When ZrPd₂Ag in P4/mmm is calculated with SevenNet-0 (machine-learned potential) (remark: without LO-TO splitting), the top zone-centre optical mode is 187 cm⁻¹.

We ran DFT-PBEsol on Nb₂VC₂ in C2/m (remark: without LO-TO splitting) and found that its top zone-centre optical mode is 723 cm⁻¹.

We ran DFT-PBEsol on MgCu₄P₂ in P4₂/mnm (remark: without LO-TO splitting) and found that its top zone-centre optical mode is 370 cm⁻¹.

When LaMn₂GeSi in I4mm is calculated with SevenNet-0 (machine-learned potential) (remark: without LO-TO splitting), the top zone-centre optical mode is 342 cm⁻¹.